First-principles data

Q: What does the DFT code (rVV10) give for CHA zeolite SiGeO$_{4}$ containing 10 –CH$_{2}$– linkages?
A: The static permittivity is 3.90, the H$_{2}$O binding strength is 55.2 kJ/mol and the volumetric mass density is 1.99 g/cc.

Q: What does PBE perturbation theory for the electronic part and Born charges, with r2SCAN-D4 force constants give for CHA-type SiO2 with 2 CF2 bridges?
A: The static permittivity is 2.91.